At the r²SCAN level, Ca2MgCu4(101) (I4/mcm) (slab thickness = 15.0 Å) shows a surface energy γ of 0.92 J/m2.

At the rev-vdW-DF2 level, ScZrRuGa(110) (P4mm) (slab thickness = 9.2 Å) (remark: doubtful: it includes the strain energy of another functional's geometry) shows a surface energy γ of 1.84 J/m2.

According to LDA, BaGaAlTe4(100) (P4/nbm) (slab thickness = 12.6 Å) (remark: doubtful: it includes the strain energy of another functional's geometry) has a surface energy γ of 0.34 J/m2.

At the sX-LDA level, RhAsS(001) (P2_13) (slab thickness = 14.4 Å) (remark: doubtful: it includes the strain energy of another functional's geometry) shows a surface energy γ of 1.40 J/m2.

At the r2SCAN+D3(BJ) level, Sc3S2(0001) (R-3c) (slab thickness = 5.8 Å) shows a surface energy γ of 1.47 J/m2.

At the PBEsol level, MoCoGe(001) (Pnma) (slab thickness = 3.5 Å) shows a surface energy γ of 2.16 J/m2.

According to SCAN, SbAlTe3(010) (P2_1/m) (slab thickness = 8.1 Å) (remark: doubtful: it includes the strain energy of another functional's geometry) has a surface energy γ of 0.11 J/m2.

At the HSE06 level, the (11-20) surface of InSbSnS (R3m) (9.5 Å film) (remark: doubtful: it includes the strain energy of another functional's geometry) shows a surface energy γ of 0.22 J/m2.

At the MACE-MPA-0 (machine-learned potential) level, FeCo4Pt(10-10) (P6/mmm) (slab thickness = 6.9 Å) shows a surface energy γ of 2.18 J/m2.

At the HSE06 level, TlHfS2F(010) (P2_1/m) (slab thickness = 5.5 Å) shows a surface energy γ of 0.55 J/m2.

At the N12 level, PdAuCuSn2(11-20) (P3m1) (slab thickness = 4.4 Å) (remark: doubtful: it includes the strain energy of another functional's geometry) shows a surface energy γ of 0.70 J/m2.

At the PBEsol level, NiAu4Sn10(10-11) (R-3m) (slab thickness = 7.9 Å) shows a surface energy γ of 0.62 J/m2.

At the PBEsol level, the (100) surface of LaPd4Sn2 (P42/mnm) (8.0 Å film) shows a surface energy γ of 1.14 J/m2.

According to GAM, the (001) surface of ZrCoGa2 (Cmcm) (9.5 Å film) (remark: doubtful: it includes the strain energy of another functional's geometry) has a surface energy γ of 2.08 J/m2.

At the r2SCAN+SOC level, ZrMoSi(010) (Pnma) (slab thickness = 3.5 Å) shows a surface energy γ of 2.41 J/m2.

At the MACE-MPA-0 (machine-learned potential) level, Co4Pt3Ni(010) (Immm) (slab thickness = 7.5 Å) shows a surface energy γ of 2.15 J/m2.